{"compound": "vitreous SnO2", "system": "one triplet O2 molecule, at one cell's bottleneck, in a ring of 5 Sn and 5 O atoms, centred 1.64 Å from the nearest atom of the undisturbed glass, closest contact O to O 2.04 Å", "method": "r2SCAN+rVV10", "remark": "not checked against measurements; a learned potential made the glass; the search can miss sites where the gas takes an electron or reacts; the gas is partly an ion, which semilocal DFT favours; some of the gas's spin passes to the glass; a lower path may be missing", "overall permeation barrier along the optimal minimum-energy path (MEP) through the glass, referenced to the isolated gas species [eV]": 3.67, "E_TS − E_min for diffusion (TS: highest point of the easiest path through the glass, min: lowest-energy site) [eV]": 2.68, "ZPVE contribution to the permeation energy barrier [eV]": 0.06}
{"compound": "Sn segregated to the Σ3 (112)[1-10] coherent twin STGB in body-centred cubic W", "system": "1.36 solute atoms/nm²", "method": "r2SCAN meta-GGA", "remark": "this method missed its lab check", "minimum segregation energy over all sites, relative to the most stable bulk W site (negative if bound) [eV]": -0.46}
{"compound": "a-In–Ga–Zn–O with cation ratio In:Ga:Zn = 3:1:2", "system": "In atom (bonded to 6 O; 3.36 Å from the defect) at an O vacancy holding two H (charge 0; as two H on metals; the missing O was bonded to 1 In and 2 Zn; nearest metals Zn at 2.0 Å, In at 2.0 Å, Zn at 2.3 Å, In at 3.2 Å and Ga at 3.5 Å)", "method": "HSE06 on r2SCAN geometries", "remark": "such values missed their lab check, which had only other elements; a learned potential made the glass", "quadrupole coupling constant C_Q of ¹¹⁵In [MHz]": -115}
{"compound": "a-In–Ga–Zn–O with cation ratio In:Ga:Zn = 5:1:3", "system": "Zn atom (bonded to 4 O at 1.91 to 2.15 Å), non-defective cell, melt-quench realization 5", "method": "LAK on r2SCAN geometries", "remark": "such values missed their lab check; a learned potential made the glass", "⁶⁷Zn C_Q [MHz]": -33.5}
{"compound": "one O atom on free-standing pristine monolayer 1H-WSe2", "method": "rev-vdW-DF2 on r2SCAN+rVV10 geometries", "remark": "r2SCAN+rVV10 missed the one such barrier measured; a lower site may be missing; a trap on the path costs more to leave; the highest hop lies on one face, not in the crossing; partly strain, at r2SCAN+rVV10's lattice constant", "penetration barrier through the sheet from the landing site [eV]": 1.46}
{"compound": "reaction MoH2Cp2* + O* → MoH2(Cp)* + cyclo[CH(O)CHCHCHCH]* on Mo(110)", "method": "RPBE//rev-vdW-DF2", "remark": "an adsorbate's ring lies on the surface, and has nearly left its metal", "E_a relative to separately adsorbed reactants [eV]": 2.51}
{"compound": "IrCl3 adsorbed on Ir(111) precovered with 7.8 CO per nm²", "system": "1.03 nm² cell", "method": "rev-vdW-DF2", "remark": "the layer rearranges into a higher form than its reference, and a lower one may exist", "shortest Ir(adsorbate)–Ir(surface) bond length [Å]": 2.53, "smallest bond length between Cl of the adsorbate and Ir of the surface [Å]": 2.47, "r_max(Ir–Cl), adsorbate-internal bonds [Å]": 2.35}
{"compound": "clean rutile GeO2(110) surface", "system": "etch step *GeBr2 + HBr(g) → *GeBr2-Br + H (on 1 O) (HBr splitting its H-Br bond; once the site has reacted with 2 HBr), supercell cross-section 1.07 nm²", "method": "rev-vdW-DF2//r2SCAN+rVV10", "remark": "not checked against measurements; an adsorbed atom ends beneath the surface; other bonds change too; sensitive to the slab's thickness", "ΔE of the same dissociation, separated reactants to lowest-energy product found, bonding not necessarily as in the equation [eV]": -1.20}
{"compound": "ZrN", "space_group": "Fm-3m", "system": "under a constant hydrostatic pressure of 4 GPa, in tension along [100], other stresses relaxed, stress and strain counted from the hydrostatic state", "method": "r2SCAN meta-GGA", "min. phonon freq. (7.5% tensile strain, small-supercell q-points, excl. Γ acoustic modes, imaginary if < 0) [THz]": 2.35}
{"compound": "thermal ALD of TiSi2 on Si-terminated C54-TiSi2(111) from TiCpCl3, then SiCl4, then H2", "system": "doses: 10 Pa for 2 s then 100 Pa for 10 s then 100 Pa for 10 s, with 5 s purges", "method": "a mean-field microkinetic model on rev-vdW-DF2 (worse than guessing on published processes)", "remark": "this model missed its lab check; the model has no sink for the precursor's carbon, so any that stays limits growth; saturation is unsure, as dense layers rebuild the surface; no growth of TiSi2, with solid TiC favoured; that may be false, as this functional puts deposition too far uphill", "net Si growth per cycle at 200 °C [atoms/nm²]": 0.0052, "net Ti growth per cycle at 200 °C [atoms/nm²]": 0.00}
{"compound": "wurtzite GaN", "space_group": "P63mc", "system": "Tc on Ga's site, charge +1, spin 1/2, about Cs symmetry, nucleus: Ga with 4 N at 1.93 to 1.99 Å, 3.21 Å from the atom with the most spin, mean of 2 alike", "method": "DD-PBE0 on HSE06 geometries", "remark": "the isotropic part lacks core polarization", "⁶⁹Ga isotropic hyperfine coupling [MHz]": 74.2, "axial hyperfine coupling constant b of ⁶⁹Ga (with A∥ = a + 2b) [MHz]": 5.51}
{"compound": "AlIr", "space_group": "Pm-3m, cubic", "system": "vanadium on an iridium site at an antiphase domain boundary lying on (110), R = 1/2[1-11], after in-plane sliding away from the ideal structure", "method": "r2SCAN meta-GGA", "Bader charge of V at the site nearest the fault plane [e]": 0.61, "d_min(V–X) at the site nearest the fault plane, X = any neighboring atom [Å]": 2.614, "Bader charge of V far from the fault [e]": 0.47, "nearest-neighbor distance of V far from the fault [Å]": 2.611, "relaxation volume Ω_rel in the bulk-like region distant from the fault [Å^3]": 1.4}
{"compound": "CO2 adsorbed on Al-terminated D023-ZrAl3(110)", "method": "detailed balance with unit sticking on rev-vdW-DF2", "remark": "this method missed its lab check on binding energies", "log10(k_d/s⁻¹) for desorption at 200 °C": 5.7, "log10(k_d/s⁻¹) for desorption at 300 °C": 7.5, "log10(k_d/s⁻¹) for desorption at 400 °C": 8.8}
{"compound": "AlN(0001) with 75% OH and 25% H2O on the top-layer Al sites", "system": "intact adsorbed SiCl4, surface coverage 1.00 nm⁻²", "method": "r2SCAN on r2SCAN+rVV10 geometries", "remark": "the slab has an unscreened polarization field; the surface is metastable, as it has a lower form; partly dissociated, with a bond stretched by over 18%; a bond of the surface opens", "ΔE_vac relative to the adsorbate-free surface [eV]": 1.10}
{"compound": "amorphous Ga-Zn oxide (Ga:Zn = 2:1)", "system": "Ga atom (bonded to 4 O at 1.85 to 1.91 Å), defect-free, quenched sample 7", "method": "LAK on r2SCAN geometries", "remark": "such values missed their lab check; a learned potential made the glass", "gallium-71 quadrupolar coupling C_Q [MHz]": -13.4}
{"compound": "wurtzite ZnO", "system": "Mn-for-Zn substitution (Mn_Zn), neutral defect with 5 unpaired electrons, concentration 1 × 10²⁰ cm⁻³", "method": "r2SCAN + T-matrix and Boltzmann transport", "remark": "this method missed its lab check; leaves out scattering by the defect's spin or reorientation", "mean defect scattering rate of 1.5 THz phonons [ns⁻¹]": 0.39, "mean defect scattering rate of 2 THz phonons [ns⁻¹]": 1.3, "mean defect scattering rate of 3 THz phonons [ns⁻¹]": 11, "mean defect scattering rate of 4 THz phonons [ns⁻¹]": 7.5}